Calculated properties

| formula | case | method | remark | result |
|---|---|---|---|---|
| C6H6* on the Si-terminated hexagonal MoSi2(10-11) surface | - | optB88-vdW//rev-vdW-DF2 | the same calculation in rev-vdW-DF2 missed its lab check | adsorption energy (negative if bound) -0.60 eV; formation energy (against CH4(g) and H2(g)) 5.68 eV |
| underdense amorphous InGaZnO4 of density 5.53 g/cm³ | Zn atom (bonded to 4 O; 2.97 Å from the defect) at interstitial H (charge +1; as a hydroxyl; nearest metals Zn at 2.3 Å, Ga at 2.5 Å, In at 2.6 Å, Zn at 2.8 Å and In at 2.9 Å) | DFT (r2SCAN) | such values missed their lab check; a learned potential made the glass | quadrupole coupling C_Q of ⁶⁷Zn 4.5 MHz; field-gradient asymmetry η 0.76 |
| gaseous Ti(OMe)3 | name: trimethoxotitanium | PBE0-D3(BJ)//ωB97X-D3(BJ) | not checked against measurements; more diffuse functions might bind the anion more | adiabatic electron affinity -0.09 eV; anion vertical detachment energy 0.00 eV |
| otherwise H-covered Ge(001)-2×1 | reaction Si2H5* → SiH* + SiH4(g) (elimination from an adsorbed fragment; the group's SiH3 leaves with one of its own H atoms) at the two atoms of one dimer (Ge-Si2H5 and Ge-H), 2.56 nm² cell | ωB97M-V//r²SCAN+rVV10 with a CCSD(T) cluster correction | not checked against measurements | reaction energy (to the separated products) 1.99 eV; reaction energy (to the adsorbed products, before desorption) 1.67 eV; desorption energy of the gaseous product 0.32 eV |
| electron-attachment-induced ligand dissociation of gaseous GeH2(thf) into GeH2⁻ and THF | thf: tetrahydrofuran | CCSD(T)//ωB97X-D3(BJ) | not checked against measurements | thermochemical threshold energy at 0 K -0.29 eV |
| gas-phase reaction Ta(OEt)5 + H2S → Ta(OEt)4(SH) + EtOH | - | PBE0-D3(BJ) | - | magnitude of the transition state's imaginary frequency 621 cm-1; S-H distance in the transition state (breaking bond) 1.511 Å; Ta-O distance in the transition state (breaking bond) 2.075 Å; O-H distance in the transition state (forming bond) 1.385 Å; Ta-S distance in the transition state (forming bond) 2.859 Å |
| clean monoclinic HfO2(-111) surface | F atom (bonded to Hf of the surface; F-surface Hf 2.03 Å) of reacted NF3 (split into NO (with O from the slab, with no bond to the surface) and 3 × F (on Hf)), surface coverage 0.76 nm⁻² | HSE06 ΔSCF on r²SCAN+rVV10 geometries | not checked against measurements; other products may be lower | core-level F 1s binding-energy shift (relative to F bonded to N in gaseous NF3) -5.75 eV |
| amorphous MoO3, OH coverage 4.1 nm⁻² (native MoOx model) | reaction MoO2Cl2 → MoO2Cl* + Cl*, 1.46 nm² supercell | r²SCAN+rVV10 | this method missed its lab check on barriers; a lower path may exist; from a constrained structure, not a true saddle; one patch of a glass that a learned potential made | activation barrier (from the adsorbed state) 0.42 eV; transition-state energy (relative to the separated reactants) -0.51 eV |
| a 5-layer stack of WS2 in AbA BcB CbC AcA CbC stacking | sites lettered from the bottom, anions in capitals | rev-vdW-DF2 | not checked against measurements | valence band maximum relative to the vacuum above -5.380 eV; conduction band minimum relative to the vacuum above -4.304 eV |
| surface reaction CHCCHC_ads → CCHC_ads + CH_ads over Ni(111) | - | r²SCAN+rVV10//rev-vdW-DF2 | the same calculation in rev-vdW-DF2 missed its lab check | activation barrier from the adsorbed reactant 1.41 eV |
| Ir(111) with a quarter monolayer of O adsorbed at fcc hollows in a (2×2) pattern | N atom (bonded to 3 H, and to Ir of the surface) of intact adsorbed NH3, surface coverage 0.98 nm⁻² | PBEsol ΔSCF on r²SCAN+rVV10 geometries | not checked against measurements | core-level N 1s binding-energy shift (relative to N bonded to 3 H in gaseous NH3, after adding the adsorbate-free surface's work function) 0.40 eV |
| rutile TiO2 with 2 Al for Ti and 1 O vacancy in 8 formula units | lowest arrangement found, (100) film at -2% biaxial strain, space group P1 | r²SCAN+rVV10 | not checked against measurements | share of O in the valence band edge 0.97; share of Ti in the conduction band edge 0.88; share of O in the conduction band edge 0.10 |